{"compound": "a-SiO2 with a surface OH coverage of 4.1 per nm²", "system": "reaction O-[C5H15N2Si]* + MoCl5 → O-MoCl4* + [C5H15N2Si]Cl at a full inhibitor layer of tris(dimethylamino)(methyl)silane (bound by SiMe(NMe2)3 + H* → SiC5H15N2* + C2H7N; 1.4 per nm²), 1.45 nm² surface unit cell, gas-phase pressure of 10 Pa", "method": "transition-state theory on r²SCAN+rVV10", "remark": "not checked against measurements; one patch of a glass that a learned potential made; the adsorbed precursor is ionized, so this holds only at about one per cell; the slab has a lower form; with estimated vibrations", "log10 of the net turnover frequency in s⁻¹ at 250 °C, neglecting competing reactions": -11.6, "log10 of the net turnover frequency in s⁻¹ at 400 °C, neglecting competing reactions": -9.1, "log10 of the net turnover frequency in s⁻¹ at 550 °C, neglecting competing reactions": -7.5}
{"compound": "CO2 adsorbed on Al-terminated Al3Ti(110)", "method": "r²SCAN+rVV10//rev-vdW-DF2", "remark": "the same calculation in rev-vdW-DF2 missed its lab check on binding energies", "adsorption Gibbs free energy ΔG_ads(T, p) at T = 200 °C and p = 10 Pa, harmonic approximation [eV]": 0.31, "adsorption Gibbs free energy ΔG_ads(T, p) at T = 300 °C and p = 10 Pa, harmonic approximation [eV]": 0.55, "adsorption Gibbs free energy ΔG_ads(T, p) at T = 400 °C and p = 10 Pa, harmonic approximation [eV]": 0.79}
{"compound": "amorphous multicomponent oxide with In, Ga and Zn cations in a mole ratio of 1:1:2", "system": "Ga atom (neighbours O at 1.82, 1.82, 1.83 and 1.90 Å; nearest metal In at 2.90 Å), no defects, quench #4", "method": "r²SCAN", "remark": "not checked against measurements; a learned potential made the glass", "initial-state Ga 1s core-level binding energy shift relative to the Ga average in the defect-free film [eV]": -0.36}
{"compound": "an isolated pair of neutral Zr and Os atoms", "system": "lowest electronic state found, head-on collision, by centre-of-mass energy", "method": "scalar-relativistic PBE0", "remark": "not checked against measurements", "r_min at 300 eV [angstrom]": 0.941, "r_min at 1000 eV [angstrom]": 0.710, "r_min at 3000 eV [angstrom]": 0.522}
{"compound": "bixbyite indium(III) oxide", "system": "substitutional Co impurity at the In site, charge 0, spin 2, on the In site with 6 O at a mean 2.18 Å, about S6 symmetry, nucleus: Co with 6 O at 2.06 to 2.08 Å, part of the defect and with the most spin", "method": "PBEsol on HSE06 geometries", "remark": "not checked against measurements", "⁵⁹Co nuclear quadrupole coupling constant [MHz]": -157}
{"compound": "a vacancy of Pd in amorphous Pd78Cu6Si16", "system": "mean over sites", "method": "RPBE on r²SCAN geometries", "remark": "not checked against measurements; a learned potential made the glass; sites were chosen for an easy hop of the host's atom", "Em (adjacent Pd atom into the vacancy) [eV]": 0.28}
{"compound": "gas-phase dissociative ionization e⁻ + SiMe2Cl2 → SiMeCl2⁺ + CH3 + 2 e⁻", "method": "PBE0-D3(BJ)//ωB97X-D3(BJ)", "remark": "not checked against measurements", "minimum energy thermochemically required for the reaction at 0 K [eV]": 11.16}
{"compound": "zirconium trialuminide", "space_group": "No. 221", "system": "Al vacancy", "method": "PBEsol + transition-state theory with r²SCAN vibrations", "remark": "the same calculation in r2SCAN missed its lab check on diffusion in compounds", "base-10 logarithm of the defect diffusivity in cm²/s at 300 °C": -10.2}
{"compound": "gaseous AsH2(SiH3)⁻", "system": "doublet, anion of: (silyl)arsine", "method": "ωB97X-D3(BJ)", "remark": "the ion is at best metastable", "zero-point energy correction [eV]": 0.994, "minimum harmonic frequency ω_min [1/cm]": 107, "maximum harmonic vibrational wavenumber [1/cm]": 2203}
{"compound": "dissociative electron attachment to gas-phase MoBr2(CO) yielding MoBr(CO)⁻ + Br", "method": "CCSD(T)//ωB97X-D3(BJ)", "remark": "not checked against measurements", "minimum energy thermochemically required for the reaction at 0 K [eV]": 1.36}
{"compound": "a-Al2O3 with a surface OH coverage of 7.2 per nm²", "system": "reaction [C4H12NSi]* + Mo(MeCp)(CO)2(NO) → [C4H12NSi]Mo(MeCp)(CO)(NO)* + CO (Mo(MeCp)(CO)2(NO) = dicarbonyl(methylcyclopentadienyl)(nitrosyl)molybdenum) at a full inhibitor layer of bis(dimethylamino)dimethylsilane (bound by SiMe2(NMe2)2 + H* → SiC4H12N* + C2H7N; 1.8 per nm²), 1.11 nm² surface unit cell, gas-phase pressure of 10 Pa", "method": "transition-state theory on r²SCAN+rVV10", "remark": "not checked against measurements; an unconfirmed saddle; one patch of a glass that a learned potential made; the slab has a lower form; with estimated vibrations", "log10 of the net turnover frequency in s⁻¹ at 150 °C, neglecting competing reactions": -19.4, "log10 of the net turnover frequency in s⁻¹ at 250 °C, neglecting competing reactions": -16.2, "log10 of the net turnover frequency in s⁻¹ at 350 °C, neglecting competing reactions": -14.0}
{"compound": "the aqueous reaction Si(NH2)3(NHCH3) + H2O → CH3(NH2) + Si(OH)(NH2)3", "system": "undissociated molecules at 1 mol/L in pure water, no explicit solvent", "method": "ωB97M-V/SMD//B3LYP-D4", "remark": "checked against only a few measurements", "Gibbs free energy change for the reaction at 25 °C [kJ mol⁻¹]": -56.9, "ΔE_rxn (electronic) [kJ mol⁻¹]": -47.4}
{"compound": "Cu–ligand bond cleavage in Cu(CH3C(O)CHC(CH2)O)(P(CH3)3)* yielding Cu(P(CH3)3)* + CH3C(O)CHC(CH2)O* on Cu(111)", "method": "optB88-vdW//rev-vdW-DF2", "remark": "this method puts whole depositions too far uphill", "reaction energy relative to isolated adsorbed species, without coadsorbate interactions [eV]": 0.50}
{"compound": "clean Ru(0001) surface", "system": "reaction [CH3O3S]* + HfCl4 → Cl* + [CH3O3S]HfCl3* at a full inhibitor layer of methanesulfonic acid (bound by MeSO3H → CH3SO3* + ½ H2; 5.7 per nm²), 1.57 nm² surface unit cell, gas-phase pressure of 10 Pa", "method": "transition-state theory on r²SCAN+rVV10", "remark": "not checked against measurements; from a constrained structure, not a true saddle; the product can fall back, so it assumes a further step that takes 1 s; the top may be a constrained point on the way into the layer; with estimated vibrations", "log10 of the net turnover frequency in s⁻¹ at 150 °C, neglecting competing reactions": -8.0, "log10 of the net turnover frequency in s⁻¹ at 250 °C, neglecting competing reactions": -6.5, "log10 of the net turnover frequency in s⁻¹ at 350 °C, neglecting competing reactions": -6.4}
{"compound": "amorphous In-Zn-O with In:Zn = 1:2", "system": "O vacancy (charge +1; the missing O was bonded to 3 In and 2 Zn; nearest metals Zn at 1.8 Å, In at 2.2 Å, In at 2.4 Å, Zn at 2.5 Å and In at 2.7 Å)", "method": "HSE06 on r²SCAN geometries", "remark": "not checked against measurements; a learned potential made the glass; it may ionize in a larger cell; this form is never the stable one in HSE06", "standard deviation of the complete electron paramagnetic resonance line shape from hyperfine coupling to indium, gallium and hydrogen nuclei [mT]": 119.6, "root-mean-square width of the entire electron spin resonance spectrum arising from indium, gallium and hydrogen hyperfine interactions (neglecting the nucleus that broadens it most) [mT]": 14.1, "spin participation ratio (as a fraction of a cell of about 160 atoms)": 0.076}
{"compound": "decomposition of surface-bound CH2N to surface-bound CH2 and nitrogen adatom on Ni(111)", "method": "harmonic transition-state theory on optB88-vdW//rev-vdW-DF2", "remark": "the same calculation in rev-vdW-DF2 missed its lab check on barriers", "log10 of the forward rate constant in s⁻¹ at 200 °C": -2.1, "log10 of the forward rate constant in s⁻¹ at 300 °C": 0.5, "log10 of the forward rate constant in s⁻¹ at 400 °C": 2.4, "300 °C reverse rate constant per site at unit coverages, log10(k/s⁻¹)": 3.1}
{"compound": "Si0.5Ge0.5(100)-(2×1), with one H on each dimer atom", "system": "Cl atom (bonded to Si of the surface) of reacted Cl2 (split into Cl (on Ge) and Cl (on Si)), coverage 0.82 per nm²", "method": "HSE06 ΔSCF on r²SCAN+rVV10 geometries", "remark": "one random arrangement of the alloy; other products may be lower", "Cl 2p3/2 core-electron binding energy (CEBE) from the adsorbate-free substrate's vacuum level on a scale anchored to one measured line [eV]": 203.79}
{"compound": "Al on Ga's site near the interface of amorphous Al2O3 on amorphous InGaZnO4", "system": "2.2 Å into the amorphous InGaZnO4 from interface 1", "method": "TASK", "remark": "one site in one model; one charge is only metastable; includes a wider rearrangement of the stack; the same calculation in HSE06 missed its lab check", "ε(+1/0) − E_VBM, a-InGaZnO4 [eV]": -0.32}
{"compound": "gaseous B(SMe)3", "system": "name: tris(methanethiolato)borane", "method": "ωB97X-D3(BJ)", "r(B-S) (center to ligand) [angstrom]": 1.796, "S-B-S bond angle [°]": 120}
{"compound": "bare Co(0001) surface", "system": "ordered monolayer of the thiol C4H10S (R-SH → RS* + ½ H2, R = butyl), packing density 5.44 molecules/nm², 2 per supercell", "method": "rev-vdW-DF2", "remark": "this kind of calculation missed its lab check", "molecular layer thickness, taken as the vertical distance from the uncoated surface's top atom to the layer's top atom, H not counted [angstrom]": 6.6}
{"compound": "HCOOH/RuAl(110), clean surface", "system": "coverage 1.00 per nm², reacted: split into CHO2 (on Al and Ru) and H (on Ru), 1 C-H bond opened", "method": "vdW-DF2", "remark": "the same calculation in r2SCAN+rVV10 missed its lab check; other products may be lower", "reactive chemisorption energy, gas-phase reference (negative = exothermic) [eV]": -0.88}
{"compound": "amorphous In-Zn-O with In:Zn = 1:5", "system": "O atom (bonded to 2 In and 2 Zn; 3.16 Å from the defect) at an O vacancy (charge 0; the missing O was bonded to 3 In; nearest metals In at 1.8 Å, In at 1.9 Å, In at 2.3 Å, Zn at 3.1 Å and Zn at 3.2 Å)", "method": "r²SCAN", "remark": "not checked against measurements; a learned potential made the glass; with the core hole its sign may differ", "initial-state O 1s core-level binding energy shift relative to the O average in the defect-free film [eV]": -0.35, "initial-state O 1s core-level binding energy shift relative to the same atom in the defect-free structure [eV]": 0.05}
{"compound": "the gas-phase reaction CH3CH2OH + cyclo[OSiH2OSiH2OSiH2OSiH2] → CH3CH2OSiH2OSiH2OSiH2OSiH2OH", "system": "second reactant: a molecular model of a siloxane ring of four Si; surface modeled: silica", "method": "PW6B95-D3(BJ)//ωB97X-D3(BJ)", "remark": "not checked against measurements", "enthalpic barrier at 298 K from infinitely separated reactants along the singlet reaction path [kJ mol⁻¹]": 88.4}
{"compound": "beta-silicon nitride", "system": "substitutional O impurity at the N site, charge -2, spin 1/2, on the N site with 3 Si at a mean 1.74 Å, about C1 symmetry, nucleus: Si with 4 N at 1.71 to 1.74 Å, 5.1 Å from the atom with the most spin", "method": "DD-PBE0 on HSE06 geometries", "remark": "this charge is never the stable one", "Voronoi spin population of the atom [electrons]": 0.007}
{"compound": "InGaZnO4 (amorphous, quench rate = 270 K/ps)", "system": "Zn atom (bonded to 5 O; 3.86 Å from the defect) at an O vacancy holding one H (charge +1; as H on metal; the missing O was bonded to 2 In and 2 Zn; nearest metals Zn at 1.8 Å, Zn at 1.8 Å, In at 2.6 Å, In at 2.7 Å and Ga at 2.8 Å)", "method": "HSE06 on r²SCAN geometries", "remark": "such values missed their lab check; a learned potential made the glass", "⁶⁷Zn quadrupole coupling C_Q (eQV_zz/h) [MHz]": -18.3}
{"compound": "Pb3RuLa5", "space_group": "No. 193", "system": "crystal structure from r2SCAN", "method": "HSE06 + Boltzmann transport with a constant relaxation time", "remark": "the same calculation in r2SCAN missed its lab check on Hall coefficients for a constant mean free path; the mean Hall coefficient's sign depends on the scattering that is assumed; so anisotropic that a polycrystal's value can lie far from the mean", "weak-field ordinary Hall coefficient at 295 K with the magnetic field along the a axis [×10⁻¹⁰ m³/C]": -4.07, "initial slope dρ_H/dB of the ordinary Hall resistivity at 295 K for B ∥ c (negative if electron-like) [×10⁻¹⁰ m³/C]": 0.850, "directional mean of the ordinary Hall coefficient for ωcτ ≪ 1 at 295 K (RH < 0 for electrons) [×10⁻¹⁰ m³/C]": -2.43}
{"compound": "gas-phase ion-pair formation e⁻ + BMe2(OAc) → BMe(OAc)⁺ + CH3⁻ + e⁻", "method": "B2GP-PLYP-D3(BJ)//ωB97X-D3(BJ)", "remark": "not checked against measurements", "minimum energy thermochemically required for the reaction at 0 K [eV]": 9.96}
{"compound": "CuLi2As", "space_group": "No. 194", "system": "crystal structure from r2SCAN", "method": "r²SCAN + spin-orbit coupling", "Fermi velocity averaged over the Fermi surface [×10⁵ m/s]": 5.70}
{"compound": "Si-site C complexed with H in the vicinity of the interface between SiO2 and basal-plane 4H-SiC", "system": "interface 1 (SiO2 on the silicon face, (0001), of 4H-SiC), 0.8 Å into the 4H-SiC", "method": "HSE06", "remark": "one site in one model; includes a wider rearrangement of the stack; the passivant doesn't stay bonded at the defect; its depth differs with its charge; not checked against measurements", "hydrogen binding energy (positive when bound, relative to the free atom) for a charge-conserving reaction at q = +2 [eV]": 2.16, "Eb(H) (free-atom reference, EF = EV of 4H-SiC, positive if bound) [eV]": 2.99}
{"compound": "YAl in the amorphous state", "system": "liquid-quenched, without atomic vibrations", "method": "r²SCAN + Kubo-Greenwood on PBEsol geometries", "remark": "this method missed its lab check on glasses; even the perfect host changes shape in PBEsol, so it may not keep this structure; a learned potential made the glass", "residual resistivity [μΩ·cm]": 211}
{"compound": "oxygen vacancy in amorphous In–Ga–Zn–O (In:Ga:Zn = 5:1:6)", "system": "Δμ = 0 relative to ½O2, EF = CBM, sample 3 with 162 atoms", "method": "HSE06 (relaxed in HSE06)", "remark": "a learned potential made the glass; not checked against measurements", "formation energy at the most stable site in charge state +2 [eV]": 1.53, "formation energy at the most stable site in charge state 0 [eV]": 2.37}
{"compound": "gas-phase dissociation Ru(PhEt) → Ru + PhEt", "system": "PhEt: ethylbenzene", "method": "ωB97M-V//ωB97X-D3(BJ)", "remark": "not checked against measurements; an atom's spin-orbit lowering may be too small", "bond dissociation energy D_0 [eV]": 1.94}